* AuBaGe [No. 194]: r2SCAN meta-GGA spectral width of the transparent region above the lowest plasmon frequency 0.00 eV, width of the energy window where the principal components of Re ε differ in sign 0.35 eV, CIELAB chroma 18, CIELAB lightness 80, CIELAB a* -10, CIELAB yellow-blue coordinate b* 15
* PtCaBa [No. 62]: r2SCAN meta-GGA spectral width of the transparent region above the lowest plasmon frequency 0.00 eV, width of the energy window where the principal components of Re ε differ in sign 0.00 eV, CIELAB chroma 39, CIELAB lightness 78, CIELAB a* -3, CIELAB yellow-blue coordinate b* 39
* CuKTe2 [No. 129]: r²SCAN+rVV10 spectral width of the transparent region above the lowest plasmon frequency 0.47 eV, width of the energy window where the principal components of Re ε differ in sign 2.37 eV, CIELAB chroma 26, CIELAB lightness 75, CIELAB a* -5, CIELAB yellow-blue coordinate b* 25
* NaCaTa2O6 [Cmmm]: r²SCAN+rVV10 spectral width of the transparent region above the lowest plasmon frequency 2.86 eV, width of the energy window where the principal components of Re ε differ in sign 0.34 eV, CIELAB chroma 40, CIELAB lightness 36, CIELAB a* 36, CIELAB yellow-blue coordinate b* 16